Computed values

compound & symmetry & system & functional & result \\
\hline
orthorhombic ScNiGa2 & #63 & (001) facet, 9.6 Å thick layer & vdW-DF2 & electronic density of states near the Fermi level (within about 0.2 eV) 0.643 states/eV per atom \\
Ba3Sr2Pt & - & slab model of the (100) surface, with a thickness of about 9 Å, orientation given in the ordered crystal's own axes & TM & electronic density of states near the Fermi level (within about 0.2 eV) 1.011 states/eV per atom \\
MnAlSi & P4/nmm & (001) surface, 22.8 Å film & PBEsol & electronic density of states near the Fermi level (within about 0.2 eV) 0.612 states/eV per atom; DOS spin polarization near E_F -42.21 %; largest local spin magnetic moment μ_spin 1.625 μ_B \\
tetragonal RuCuAl3 & #107 & - & PBEsol & electronic density of states near the Fermi level (within about 0.2 eV) 0.276 states/eV per atom \\
Rh3In & I4/mmm & - & r2SCAN+SOC & electronic density of states near the Fermi level (within about 0.2 eV) 0.922 states/eV per atom; average v_F 1.902 10⁵ m/s \\
trigonal IrCo3Ni2 & #156 & (11-20) facet, 7.7 Å thick layer & LDA & electronic density of states near the Fermi level (within about 0.2 eV) 1.562 states/eV per atom; DOS spin polarization near E_F -51.74 %; largest local spin magnetic moment μ_spin 1.846 μ_B \\
tetragonal TlCuF3 & #140 & (100) facet, 8.9 Å thick layer & PBEsol & electronic density of states near the Fermi level (within about 0.2 eV) 0.264 states/eV per atom \\
tetragonal Nb2Rh & #140 & (101) facet, 10.0 Å thick layer & vdW-DF-C09 & electronic density of states near the Fermi level (within about 0.2 eV) 1.185 states/eV per atom \\